Calculated properties

With DFT (PBEsol), we obtain for TiMoSi2C4 in P3m1 a DOS within ~0.2 eV of E_F of 0.277 states/eV per atom, a G_H of 81.35 GPa, a Young's modulus (Voigt–Reuss–Hill average) of 215.5 GPa, a c11 of 342.6 GPa, a c12 of 145.7 GPa and a c13 of 127.8 GPa.
With DFT (PBEsol), we obtain for Al2Rh3Pt3 in Pmmm, no. 47 an average volume per atom of 14.0 Å³/atom.
With DFT (r2SCAN), we obtain for Zn2Cu2Sr3As4 in P-3m1, no. 164 (+2.4% biaxial strain in the (0001) plane) a lattice strain perpendicular to the (0001) planes of -1.389 %.
Calculations on CBr3F3Ge in C2/m (at 3 GPa) with optB88-vdW yield a calculated direct gap E_g,dir of 3.147 eV.
With AM05, we obtain for TaCo2Al5 in I4/mmm a DOS within ~0.2 eV of E_F of 0.224 states/eV per atom.
With DFT (PBEsol), we obtain for PdNiK4S4 in C2/m, no. 12 (-2.4% biaxial strain in the (001) plane) an average volume per atom of 22.1 Å³/atom.
Calculations on Pb4SrSe4S in Immm, no. 71 (-1% biaxial strain in the (100) plane) with AM05 yield a calculated electronic band gap of 0.93 eV.
With r2SCAN+rVV10, we obtain for ReMoS4 in P-6m2, no. 187 (at 1 GPa) an average volume per atom of 17.7 Å³/atom.